DFT results

Q: What does RPBE//r²SCAN+rVV10 give for the etch step *AuF + *F → AuF2(g) (the Au is an adatom, and takes F from the terrace) on Au(111) with 0.9 F/nm² on the terrace (in-plane supercell area: 1.16 nm2) (remark: not checked against measurements)?
A: The surface reaction energy before product desorption is -0.47 eV.

Task: estimate the ωB97M-V/C-PCM//B3LYP-D4 result for the ring opening of SiF2O(SiH2O) (a cluster model for strained SiO2) by H3PO4 in water at the Si–O bond of SiF2-O (associative pathway, 3 additional explicit waters, etchant concentration 1 mol/L) (remark: this method missed its lab check; no saddle was found, so a constrained structure stands in for it).
Answer: Gibbs energy of activation Δ‡G for TS1 measured from the isolated reactants (formation of the Si-O bond, 25 °C) 35.0 kJ/mol

Task: estimate the RPBE ΔSCF on r²SCAN+rVV10 geometries result for a Br atom (bonded to 3 Cu of the surface) of reacted SiH2Br2 (split into BrH2Si (on Cu) and Br (on Cu)) on bare Cu(111) (coverage 1.14 per nm²) (remark: its lab check passed, but had no case like this; other products may be lower).
Answer: Br 3d5/2 BE (vs. EF, one-point calibration to experiment) 68.82 eV

Q: What does ωB97M-V/SMD//B3LYP-D4 give for the aqueous cleavage of the Si-N bond of SiF3-NHSiH3 (a cluster model of silicon nitride) by HF2⁻ (2 further explicit waters, etchant at 1 mol/L, associative path) (remark: this method missed its lab check)?
A: The reactant-complex free energy at 25 °C, referenced to the free reactants is 19.8 kJ/mol, the ΔG‡(TS1) vs. separated reactants (Si–F formation + H transfer, 25 °C) is 20.2 kJ/mol, the Gibbs free energy of the first intermediate (adduct) relative to the separated reactants at 25 °C is -21.2 kJ/mol, the Gibbs free energy of the second intermediate (adduct) relative to the separated reactants at 25 °C is -2.2 kJ/mol, the G_rel of the 3rd intermediate (adduct, T = 25 °C, zero at isolated reactants) is -58.3 kJ/mol and the relative Gibbs energy of TS4 (Si-N bond breaking, 25 °C, separated reactants set to zero) is -28.3 kJ/mol.

Task: estimate the r²SCAN+rVV10 on rev-vdW-DF2 geometries result for an ordered monolayer of the phosphonic acid C12H24F3O3P (R-PO(OH)2 → RPO3H* + ½ H2, R = 12,12,12-trifluorododecyl) on bare Ag(111) (4.63 molecules per nm², 1 per cell) (remark: this kind of calculation missed its lab check; such changes were mostly too negative).
Answer: ΔWF upon coating 0.84 eV

Q: What does rev-vdW-DF2 give for scission of surface-bound CCCHCHCO into surface-bound CHCHCC and CO on Ir(100) (remark: not checked against measurements)?
A: The ΔEr (each adsorbed species calculated separately) is -0.86 eV.

Task: estimate the B3LYP-D4/C-PCM result for the first transition state in the aqueous cleavage of the Si-H bond of SiH2(GeH3)-H (a cluster model of SiGe) by OH⁻ with N(CH3)4⁺ (3 further explicit waters, etchant at 1 mol/L, its parts already together, associative path; at this point: Si-O forms).
Answer: interatomic distance r(Si-H) for the bond to the departing group 1.480 Å, imaginary-mode frequency νi (magnitude) 102 cm⁻¹, Si···O distance for the bond being formed 2.426 Å and angle between the forming bond and the leaving-group bond 79 °

Task: estimate the ωB97X-D3(BJ) result for the transition state of the gas-phase protolysis TaH3Cp2 + HBr → TaH2Cp2Br + H2 (singlet pathway).
Answer: breaking tantalum–hydrogen bond distance 2.57 Å, Ta-H Mayer bond order (breaking bond) 0.15, breaking hydrogen–bromine bond distance 2.46 Å, H-Br Mayer bond order (breaking bond) 0.00, incipient Ta–Br bond distance 3.29 Å and MBO of the forming Ta–Br bond 0.47

Q: What does LAK on r²SCAN geometries give for hafnium-doped α-Ga2O3, R-3c, with Hf substituting for 1.56% of the Ga atoms (6.5×10²⁰ /cm³) (neutral dopants in a periodic supercell, undoped r2SCAN lattice parameters, without SOC) (remark: not checked against measurements)?
A: The dopant-induced VB edge shift (host-core reference) is -0.028 eV, the unfolded spectral weight of the valence band maximum is 97 %, the Hf character at the top of the valence band is 0.0 %, the dopant-induced CB edge shift (host-core reference) is 0.022 eV, the remaining spectral weight at the bottom of the conduction band is 99 % and the CBM weight on Hf is 0.3 %.

Task: estimate the LC-ωPBE-D3(BJ)/SMD//B3LYP-D4 result for the aqueous cleavage of the Sn-O bond of Sn(OH)3-OSn(OH)2CH3 (a cluster model of a tin-oxo resist) by H2O2 (keeping its O-O bond) (3 additional explicit waters, etchant concentration 1 mol/L, via initial coordination of the entering group to the metal) (remark: this method missed its lab check; includes the metal's uptake of water; the metal may hold too few waters; forms with a further bridge, which can be much lower, were left out).
Answer: reactant-complex free energy at 25 °C, referenced to the free reactants -46.8 kJ/mol, Gibbs energy of activation Δ‡G for TS1 measured from the isolated reactants (formation of the Sn-O bond, 25 °C) -16.3 kJ/mol, free energy of intermediate 1 (bond not yet cleaved, new ligand other than water bound to the metal) at 25 °C with respect to the separated reactants -39.6 kJ/mol, G(INT2) − G(separated reactants) at 25 °C (bond intact, new non-aqua ligand on the metal) -39.7 kJ/mol, free energy of the third transition state (Sn-O bond breaking) with respect to the isolated reactants at 25 °C 0.3 kJ/mol and G_rel of the product complex (25 °C, reference: infinitely separated reactants) -25.8 kJ/mol

Q: What does r²SCAN+rVV10 give for one Kr atom in Ta2O5 with an amorphous structure (at one cell's bottleneck, in a ring of 6 Ta and 6 O atoms, centred 1.67 Å from the nearest atom of the undisturbed glass, closest contact Kr to O 2.55 Å, at the transition state) (remark: a learned potential made the glass; bonds of the glass change; the energy may include a settling of the glass)?
A: The net atomic charge on Kr (Bader) is 0.05 e, the maximum atomic displacement of the glass is 1.02 Å and the E_strain (glass) is 1.99 eV.

Q: What does ωB97M-V//ωB97X-D3(BJ) give for the gas-phase dissociation SiCl3(iPr-amd)⁻ → SiCl3 + iPr-amd⁻ (iPr-amd: N,N'-diisopropylacetamidinato) (remark: not checked against measurements)?
A: The ΔE_diss(0 K) is 2.82 eV.

Task: estimate the r²SCAN with semicore states result for an O atom (bonded to 1 In and 3 Zn at 2.03 to 2.21 Å) in amorphous InGaZnO_x (In/Ga/Zn molar ratio 2/1/3) (quenched structure 5, no defects) (remark: such values missed their lab check; a learned potential made the glass).
Answer: ¹⁷O QCC (C_Q) -2.95 MHz

Q: What does LAK on r²SCAN geometries give for an H atom (neighbours In at 1.82 Å (which has 5 O), Zn at 1.90 Å (4 O); nearest O at 2.47 and 2.59 Å) at interstitial H (charge -1; as H on metal; nearest metals In at 1.8 Å, Zn at 1.9 Å, Zn at 2.5 Å, Zn at 3.0 Å and Zn at 3.0 Å) in amorphous InGaZnO_x (In/Ga/Zn molar ratio 1/3/6) (remark: such values missed their lab check, which had only other elements; a learned potential made the glass; usually not the lowest form at this charge)?
A: The ²H quadrupolar coupling constant (C_Q) is 0.054 MHz and the ηQ is 0.13.

Q: What does HSE06 ΔSCF on r²SCAN+rVV10 geometries give for a Zr atom (in Cl3Zr; bonded to 3 Cl, and to 3 O of the surface) of the adsorbed product of the step O-H* + ZrCl4 → O-ZrCl3* + HCl on β-phase Ga2O3 (010) facet with a hydroxyl layer of 5.8 terminally bound and 5.8 bridge-bonded OH per nm² (surface coverage 0.73 nm⁻²) (remark: not checked against measurements; the product may have lower forms; less sure for a transition metal in a compound)?
A: The shift in Zr 3d5/2 core ionisation energy relative to zirconium attached to 4 Cl in ZrCl4 gas is -1.81 eV.

Task: estimate the r2SCAN meta-GGA result for an In atom (bonded to 6 O and 1 H; to 6 O without the defect; 2.24 Å from the defect) at interstitial H (charge -1; as H on metal; nearest metals In at 1.8 Å, In at 2.2 Å, In at 2.8 Å, In at 3.0 Å and In at 3.3 Å) in a-InZnO (In:Zn = 5:1) (remark: such values missed their lab check, which had only other elements; a learned potential made the glass; the structure isn't a minimum in HSE06; usually not the lowest form at this charge).
Answer: ¹¹⁵In quadrupolar coupling constant C_Q -263 MHz and ηQ 0.83

Q: What does one-shot HSE06 on r²SCAN+rVV10 orbitals and geometries give for a free-standing (100) film of 6 cation layers cut from polar orthorhombic (Pca21) Hf0.5Zr0.5O2 (polar axis c, Hf and Zr in alternate planes, 1×2 cell, bare, doped with 2 Dy for Hf and 1 O vacancy per 51 Å² cell, dopants in the outermost cation layer at the face with the lower vacuum level before doping) (remark: not checked against measurements; the doped film is only metastable; the k-mesh can miss a band edge; 4f levels left out)?
A: The ionization energy of the face with the higher pre-doping vacuum level is 8.36 eV, the IP (face with the lower vacuum level prior to doping) is 7.20 eV, the electron affinity at the face with the higher pre-doping vacuum level is 3.16 eV, the χ at the face whose vacuum level was lower before doping is 2.00 eV and the calculated VBM–CBM gap (counting any surface states) is 5.20 eV.

Q: What does HSE06 on r²SCAN geometries give for an O atom (bonded to 3 In and 1 Zn; 3.50 Å from the defect) at an O vacancy (charge 0; the missing O was bonded to 2 In and 2 Ga; nearest metals In at 1.9 Å, Ga at 2.1 Å, Ga at 2.2 Å, In at 2.4 Å and Zn at 2.9 Å) in amorphous In-Ga-Zn oxide (In:Ga:Zn = 2:1:2) (remark: such values missed their lab check; a learned potential made the glass; it may ionize in a larger cell)?
A: The ¹⁷O QCC (C_Q) is -3.84 MHz.

Q: What does r²SCAN on HSE06 geometries give for a Ga_Al-La_Al pair in α-Al2O3 (space group R-3c) (charge +2, spin 1, about C1 symmetry, nucleus: O with 3 Al at 1.86 to 1.95 Å, 1 O at 2.11 Å and 1 La at 2.23 Å, 5.31 Å from the atom with the most spin) (remark: in a test radical the isotropic part was over 25% off the all-electron value)?
A: The isotropic ¹⁷O hyperfine constant A_iso is -38.8 MHz and the ¹⁷O dipolar hyperfine coupling T (A∥ = a_iso + 2T) is -27.1 MHz.

Q: What does r²SCAN with semicore states give for an In atom (bonded to 5 O at 2.09 to 2.25 Å) in a-InZnO (In:Zn = 2:1) (quenched structure 6, no defects) (remark: such values missed their lab check, which had only other elements; a learned potential made the glass)?
A: The ¹¹⁵In quadrupolar coupling constant C_Q is -230 MHz.

Q: What does r²SCAN+rVV10 give for a shorted capacitor of polar (Pca21) Hf0.5Zr0.5O2 (001) between Ta-ended TaN(111) electrodes (10 cation planes thick, ordered alloy, rock-salt TaN strained to fit the film, abrupt single-domain model, polarization counted from cubic fluorite) (remark: this method missed its lab check; an electrode reconstructed; includes any change in the interface's bonding)?
A: The change in electron Schottky barrier height on polarization reversal (P away from minus toward the electrode) is -0.79 eV and the effective electrode screening length (λ_eff) is -0.057 Å.

Task: estimate the r2SCAN meta-GGA result for Be_Ru in a-Ru70Ta30 (mean of the per-site values) (remark: not checked against measurements; a learned potential made the glass).
Answer: E_sub with μ_Be and μ_Ru set to the bulk elements -0.35 eV

Task: estimate the RPBE on r²SCAN+rVV10 geometries result for a wurtzite AlN(0001) capacitor with short-circuited Pt(111) electrodes (8 cation planes thick, fcc Pt strained to fit the film, single domain, with 1/3 F added for each outermost cation at its top interface, at the top electrode) (remark: the same calculation in r2SCAN+rVV10 missed its lab check; an electrode reconstructed; an interface reacted; includes any change in the interface's bonding).
Answer: change in electron Schottky barrier height on polarization reversal (P away from minus toward the electrode) 0.17 eV

Q: What does r2SCAN meta-GGA give for a Zn atom (bonded to 4 O; 2.44 Å from the defect) at interstitial H (charge -1; as a hydroxyl; nearest metals Ga at 2.4 Å, Zn at 2.4 Å, Zn at 2.5 Å, Zn at 2.6 Å and Zn at 2.7 Å) in a-GaZnO (Ga:Zn = 1:2) (remark: not checked against measurements; a learned potential made the glass; metals trap two of the electrons, and in HSE06 such forms are almost never as stable as charge +1; without the cell's charged background, about 0.2 eV higher per unit of positive charge; with the core hole its sign may differ)?
A: The initial-state contribution to the Zn 1s binding energy shift from the average over Zn atoms in the defect-free film is 0.23 eV and the initial-state Zn 1s core-level shift (CLS) from the same atom's binding energy in the pristine structure is 0.79 eV.